DFT results

According to r²SCAN+rVV10, the etch step (*Si)2(*SiH)SiF + HF(g) + H2O(g) → (*Si)2SiF2 + *SiH2 + H2O(g) (HF breaking the Si-Si dimer bond, with H2O as the proton's relay; doped with As; As in place of a subsurface Si, two bonds from the site) on silicon (100) surface in the 2×1 reconstruction with one hydrogen atom at each end of every dimer (simulation box with 1.18 nm² in-plane area) (remark: a state is metallic, and so sensitive to the k-mesh; for very heavy doping, and the dopant's effect is uncertain by about 0.1 eV) has a product Si-F bond length (new bond) of 1.60 Å and a product Si-H bond length (new bond) of 1.48 Å.
At the r²SCAN on HSE06 geometries level, a defect pair of an Al atom occupying a Si lattice site and interstitial H in alpha-quartz silicon(IV) oxide (P3₂21, trigonal) (charge -1, spin 1/2, about C1 symmetry, nucleus: O with 1 Si at 1.57 Å and 1 Al at 1.73 Å, 2.42 Å from the atom with the most spin) (remark: this charge is never the stable one) shows a C_Q(¹⁷O) of -3.45 MHz and a Voronoi spin population of the atom of 0.032 electrons.